crystal, space group, system, method, remark, result
D022 VPd3, I4/mmm, at 300 K, r2SCAN meta-GGA, "metallic, and in good metals electrons carry most of the heat; the lattice part leaves out scattering by electrons, so may be too high", phonon thermal conductivity (κ_ph) 6.6 W/m-K; lattice thermal conductivity κ_l in the absence of isotopic disorder 6.7 W/m-K; lattice thermal conductivity at a grain size of 100 nm 5.2 W/m-K; thermal diffusivity due to phonons 2.4 mm²/s; isochoric volumetric heat capacity 2.72 MJ/(m³ K); anharmonic phonon linewidth as a percentage of phonon frequency (weighted by heat capacity) 1.3
YNiAl4Ge2, R-3m, -, r2SCAN meta-GGA, -, mean force-constant self-term for Y 104 N/m; mean force-constant self-term for Ni 186 N/m; mean force-constant self-term for Al 121 N/m; mean force-constant self-term for Ge 141 N/m
K2Si4O9, P63/m, at 600 K, r2SCAN meta-GGA, -, phonon thermal conductivity (κ_ph) 2.8 W/m-K; lattice thermal conductivity κ_l in the absence of isotopic disorder 2.8 W/m-K; lattice thermal conductivity at a grain size of 100 nm 2.6 W/m-K; thermal diffusivity due to phonons 0.93 mm²/s; isochoric volumetric heat capacity 2.98 MJ/(m³ K); anharmonic phonon linewidth as a percentage of phonon frequency (weighted by heat capacity) 4.0
Cu3TaTe2Se2, Cmm2, hole-type charge carriers, r2SCAN + spin-orbit coupling, -, Seebeck coefficient at 600 K and a carrier concentration of 1e+18 cm⁻³ 519 μV/K; Seebeck coefficient at 600 K and a carrier concentration of 1e+19 cm⁻³ 326 μV/K; Seebeck coefficient at 600 K and a carrier concentration of 1e+20 cm⁻³ 170 μV/K; Seebeck coefficient at 600 K and a carrier concentration of 1e+21 cm⁻³ 102 μV/K